{"compound": "interstitial hydrogen in low-density amorphous InGaZnO4 (5.24 g/cm³)", "system": "charge -1, as a hydroxyl whose O is bonded to Ga at 1.93 Å, In at 2.09 Å, In at 2.62 Å, with the next O 1.59 Å from H", "method": "DFT-r2SCAN", "remark": "a learned potential made the glass; this method's wavenumbers just missed their lab check", "harmonic ν(O-H) [cm^-1]": 2794, "d_O-H [Å]": 1.012, "q_Bader(H) [e]": 0.64}
{"compound": "H_i in a-In-Ga-Zn-O (In:Ga:Zn = 1:3:2)", "system": "charge -1, as a hydroxyl whose O is bonded to Zn at 2.00 Å, Ga at 2.14 Å, In at 2.46 Å, with the next O 2.24 Å from H", "method": "DFT-r2SCAN", "remark": "a learned potential made the glass; this method's wavenumbers just missed their lab check", "harmonic ν(O-H) [cm^-1]": 3662, "d_O-H [Å]": 0.970, "q_Bader(H) [e]": 0.59}
{"compound": "H_i in a-In-Ga-Zn-O (In:Ga:Zn = 4:1:1)", "system": "charge -1, as a hydroxyl whose O is bonded to Zn at 2.06 Å, In at 2.28 Å, In at 2.32 Å, with the next O 2.29 Å from H", "method": "DFT-r2SCAN", "remark": "a learned potential made the glass; this method's wavenumbers just missed their lab check", "harmonic ν(O-H) [cm^-1]": 3698, "d_O-H [Å]": 0.969, "q_Bader(H) [e]": 0.57}
{"compound": "H_i in a-In-Ga-Zn-O (In:Ga:Zn = 2:1:1)", "system": "charge +1, as a hydroxyl whose O is bonded to Ga at 1.89 Å, In at 2.22 Å, with the next O 2.4 Å from H", "method": "DFT-r2SCAN", "remark": "a learned potential made the glass; this method's wavenumbers just missed their lab check", "harmonic ν(O-H) [cm^-1]": 3758, "d_O-H [Å]": 0.966, "q_Bader(H) [e]": 0.61}